First-principles data

Crystal & Symmetry & System & Method & Remark & Substitution energy E$_{sub}$ [eV] \\
\hline
Ga1 Sb3 Sr3 & P2$_{1}$/c, no. 14 & Cd-for-Ga substitution (Cd$_{Ga}$) (site 1 of 2), 1/8 substitution & BLYP & doubtful: it includes the strain energy of another functional's geometry & 0.1 \\
Co3 Ga2 La1 & P6/mmm, no. 191 & Zn-for-Ga substitution (Zn$_{Ga}$), 1/12 substitution & PBEsol & - & 0.7 \\
Cu2 Mg1 Pd9 & P4/mmm, no. 123 & Zn-for-Cu substitution (Zn$_{Cu}$), 1/8 substitution & PET-OMAD-S (machine-learned potential) & - & -1.0 \\
CoNb3S6 & P6322 & Sb substituting for Nb (site 1 of 2), 1 in 12 & BEEF-vdW & doubtful: it includes the strain energy of another functional's geometry & 4.9 \\
Sn2HgSe3 & C2/c & Te substituting for Se (4-fold site), 1 in 12 & PET-MAD-S 1.6 (machine-learned potential) & - & 0.4 \\
Ba1 Ge2 Rh3 & P6/mmm, no. 191 & La-for-Ba substitution (La$_{Ba}$), 1/6 substitution & HSE06 & - & -1.2 \\
rhombohedral double perovskite Ba$_{2}$BiTaO$_{6}$ & - & La-for-Ba substitution (La$_{Ba}$), 1/8 substitution & r2SCAN & - & 0.2 \\
Al1 Te2 Zr6 & P31m, no. 157 & Br-for-Te substitution (Br$_{Te}$), 1/6 substitution & r2SCAN-L & doubtful: it includes the strain energy of another functional's geometry & 1.7 \\
Hf1 P2 S6 & Fdd2, no. 43 & Te-for-P substitution (Te$_{P}$), 1/8 substitution & HSE06 & doubtful: it includes the strain energy of another functional's geometry & 2.7 \\
Ge1 O8 Si2 Sn1 & P2/m, no. 10 & Sb-for-Sn substitution (Sb$_{Sn}$), 1/4 substitution & r2SCAN+SOC & doubtful: it includes the strain energy of another functional's geometry & 3.1 \\
Cs2 O4 U1 & I4/mmm, no. 139 & Nb-for-U substitution (Nb$_{U}$), 1/5 substitution & HSE06 & doubtful: it includes the strain energy of another functional's geometry & 6.2 \\
ZrTiNb2N4 & P3m1 & S substituting for N (next to 3 Nb and 3 Ti), 1 in 16 & SevenNet-0 (machine-learned potential) & - & 1.1 \\
Mo3 Se6 Te2 Ti1 & Imm2, no. 44 & P-for-Se substitution (P$_{Se}$) (next to 3 Mo), 1/12 substitution & HSE06+D3(BJ) & - & 1.4 \\
1T-PtSe$_{2}$ & P-3m1, no. 164 & Ti-for-Pt substitution (Ti$_{Pt}$), 1/9 substitution & rev-vdW-DF2 & - & -1.6 \\
As1 In1 S1 & P2$_{1}$/m, no. 11 & P-for-As substitution (P$_{As}$), 1/8 substitution & HSE06 & - & 0.3 \\
Rb2PoCl6 & I4/m & V substituting for Po, 1 in 4 & r2SCAN & - & -2.5 \\